First-principles data

Compound & Symmetry & System & Method & Density of states within about 0.2 eV of the Fermi level [states/eV per atom] & Spin polarisation near the Fermi level [%] & Energy relative to the unstrained cell [meV/atom] & Uniaxial stress, positive in tension [GPa] \\
\hline
orthorhombic Zr$_{2}$VRu$_{3}$Si$_{3}$ & Amm2 & -1.5% [100] uniaxial strain & PBEsol & 0.693 & 4.81 & 1.653 & -2.212 \\